DFT-PBEsol run on polar orthorhombic (Pca21) Hf0.5Zr0.5O2 with uncompensated vacancies on 3.12% of the O sites, (001) film at -2% biaxial strain, one quasi-random Hf16Zr16O62 cell, lowest unconstrained path found for polarization reversal in 32 formula units (remark: not checked against measurements; a path that begins at a vacancy wasn't tried) finished: switching barrier = 30.7 meV per formula unit
RPBE//r2SCAN+rVV10 run on H-passivated Si0.75Ge0.25(001)-2×1, except at the reaction site, reaction Ge2H6(g) → GeH3* + GeH3* (dissociative adsorption) at the two atoms of one dimer (bare Si and bare Si), in-plane supercell area 2.41 nm² (remark: r2SCAN+rVV10 missed its lab check on barriers; a lower path may exist; a structure isn't fully relaxed; one random arrangement of the alloy; other bonds change too; the product isn't quite the equation's) finished: reverse barrier = 1.66 eV
RPBE//r2SCAN+rVV10 run on α-cristobalite SiO2(101) with 4.9 single Si-OH groups per nm², reaction O-MoCl4* + MeOH → O-MoCl3(OMe)* + HCl (co-reactant's ligand exchange; following O-H* + MoCl5 → O-MoCl4* + HCl; the grafted Mo is bonded to one O of the surface), in-plane supercell area 1.63 nm² (remark: r2SCAN+rVV10 missed its lab check on barriers; the path ends above the lowest product, and the step's own rise may be far lower; the saddle may be that of another motion) finished: overall barrier (largest rise from any state to a later one, desorption included) = 0.67 eV
r2SCAN+rVV10 run on bare Ru(0001) surface, O atom (in CO; bonded to C) of the adsorbed product of the step W(CO)6 → W(CO)5* + CO*, adsorption density 0.99 nm⁻² (remark: the product may have lower forms) finished: bond length O-C = 1.15 Å, height above the adsorbate-free surface's top heavy atom = 3.1 Å
r2SCAN+rVV10//rev-vdW-DF2 run on reaction Al(MeCp)I2* → AlI2* + (MeCp)* on Al-terminated D023-ZrAl3(110) (remark: the same calculation in rev-vdW-DF2 missed its lab check) finished: activation barrier from the adsorbed reactant = 0.20 eV, energy of the transition state relative to the gas-phase reactant = -2.25 eV
DFT-r2SCAN run on m-HfO2, Sn_Hf–C_O pair, at the O site with 3 Hf neighbors (average distance 2.08 Å), spin moment 2 μB in the 0 charge state and 1 μB in the -1 charge state, with the -1 charge state in a metastable structure (remark: one charge is never the lowest (negative U); the spin is unsure) finished: mass-weighted displacement ΔQ between the charge states (0/-1) = 2.47 amu^½ Å, largest displacement of an atom between the charge states (0/-1) = 0.14 Å
DFT-r2SCAN run on In-Ga-Zn oxide (amorphous, 1:3:2 metal atomic ratio), O atom (bonded to 1 In, 1 Ga and 1 Zn; 3.26 Å from the defect) at an O vacancy holding two H (charge 0; as two H on metals; the missing O was bonded to 2 Ga and 2 Zn; nearest metals Zn at 1.9 Å, Ga at 2.0 Å, Ga at 2.1 Å, Zn at 2.4 Å and Zn at 3.4 Å) (remark: not checked against measurements; a learned potential made the glass; with the core hole its sign may differ) finished: initial-state O 1s binding-energy shift (relative to its element's mean in the defect-free film) = -0.13 eV, initial-state O 1s binding-energy shift (relative to the same atom without the defect) = -0.05 eV
rev-vdW-DF2 run on decomposition of CH3CH2CHC* into CH3CHCHC* and H* over Si/Ti-terminated TiSi2(131) in the C54 phase (lattice constants ordered a < b < c) (remark: this method missed its lab check) finished: activation barrier from the adsorbed reactant = 0.39 eV
PBEsol on r2SCAN+rVV10 geometries run on free-standing (100) slab of polar orthorhombic (Pca21) HfO2 with 6 cation layers, polar axis c, 1×2 cell, bare, 1 Nb for Hf and 1 N for O per 51 Å² cell, dopants in the second cation layer (remark: the same calculation in r2SCAN+rVV10 missed its lab check; the doped film is only metastable; the doped film is only metastable with the dopants in the middle) finished: segregation energy from the film's middle (negative if favorable) = -0.166 eV per Nb
a collision-limit estimate on CCSD(T)//PBE0-D3(BJ) run on gas-phase reaction HfCl3(O2CH) → HfCl3 + O2CH (remark: not checked against measurements; a large T1 diagnostic; the program warned about an electronic state) finished: log10 of an upper bound on the high-pressure rate constant in s⁻¹ (200 °C) = -42.0, log10 of an upper bound on the high-pressure rate constant in s⁻¹ (300 °C) = -31.4, log10 of an upper bound on the high-pressure rate constant in s⁻¹ (400 °C) = -24.0
DFT-r2SCAN run on In-Ga-Zn oxide (amorphous, 1:3:6 metal atomic ratio), Zn atom (neighbours O at 1.93, 2.07 and 2.17 Å; H at 1.59 Å; nearest metal Ga at 2.72 Å; 1.59 Å from the defect) at an O vacancy with one H 2.3 Å away (charge 0; as H on metal; the missing O was bonded to 1 Ga and 2 Zn; the metals nearest to the vacant site are Ga at 1.7 Å, Zn at 1.8 Å, Zn at 2.2 Å, Zn at 2.6 Å and Ga at 3.2 Å) (remark: not checked against measurements; a learned potential made the glass; the isotropic part lacks core polarization; this form is never the stable one in HSE06) finished: isotropic ⁶⁷Zn hyperfine coupling = -27.0 MHz, principal ⁶⁷Zn hyperfine value (smallest in size) = -16.2 MHz, principal ⁶⁷Zn hyperfine value (middle in size) = -28.5 MHz, principal ⁶⁷Zn hyperfine value (largest in size) = -36.3 MHz
r2SCAN ΔSCF on r2SCAN+rVV10 geometries run on hydroxylated α-Al2O3(0001) (15.3 bridging OH/nm²), C atom (in a molecule with no bond to the surface; bonded to 2 N) of intact adsorbed 1,3-dimethylimidazol-2-ylidene, adsorption density 0.73 nm⁻² finished: core-level C 1s binding energy (from the vacuum level of the adsorbate-free surface, calibrated to one measured line) = 289.82 eV
r2SCAN+rVV10 run on PH3 adsorbed at the a-Si3N4 surface with 4.3 nm⁻² F and 4.3 nm⁻² NH, molecular adsorption, coverage 0.86 nm⁻² (remark: one small patch, and a learned potential made the glass; the surface is metastable, as it has a lower form) finished: net Bader charge on the adsorbate = 0.04 e, vacuum level shift on adsorption = -0.20 eV
r2SCAN+rVV10 run on Sb3 cluster on Ag(111), energetically preferred flat adsorption geometry finished: shortest Sb-Sb distance within the cluster = 2.92 Å, shortest distance to a surface Ag atom = 2.88 Å, net Bader charge on the cluster = 0.17 e, net Hirshfeld spin moment on the cluster = 0.0 μB, adhesion energy against the free cluster frozen in this shape (positive if bound) = 4.50 eV
r2SCAN on HSE06 geometries run on argutite (GeO2), Sc_Ge center, charge 0, spin 1/2, about Cs symmetry, nucleus: Sc with 6 O at 1.96 to 2.16 Å, part of the defect, 2.16 Å from the atom with the most spin finished: net spin on the atom (in its Voronoi cell) = -0.009 electrons
DFT (LDA) run on polar orthorhombic (Pca21) Hf0.5Zr0.5O2 with Y on 12.5% of the cation sites and compensating vacancies on 3.12% of the O sites, epitaxially strained to the (001) plane of the polar phase at +2% biaxial strain, in its own lowest-energy orientation, single Hf14Zr14Y4O62 SQS (remark: not checked against measurements) finished: calculated band gap (counting any defect levels) = 3.7 eV